Compound	Symmetry	Method	Formation enthalpy [eV/atom]	experiment
tetragonal InIr₅Ti₄	P4/mmm	r²SCAN	-0.76	-
La3Y3MgS8	R-3m	r²SCAN	-2.30	-
NdMnSi2	Cmcm	r²SCAN	-0.65	-
orthorhombic GaIn₂Mg₃	Cmmm	r²SCAN	-0.12	-
monoclinic FeCs₅O₄	P2₁/c	r2SCAN+U+rVV10	-1.51	-
tetragonal Al₂PtNiLa	P4/nmm	r²SCAN	-0.89	-
tetragonal PtVTi₂C	P4/mmm	r²SCAN	-0.78	-
orthorhombic Sn₄Zn₄Y₃	Immm	r²SCAN	-0.43	-
tetragonal Au₃Cu	I4/mmm	r²SCAN	-0.02	Au3Cu (phase not stated): formation enthalpy -16.1 kJ/mol (298 K)
orthorhombic PaCs₃Te₄	Cmmm	r2SCAN+rVV10	-1.20	-
CaAu6Sb2	C2/m	r²SCAN	-0.23	-
Rb3LiV2Cl9	C2/m	r2SCAN+U+rVV10	-1.93	-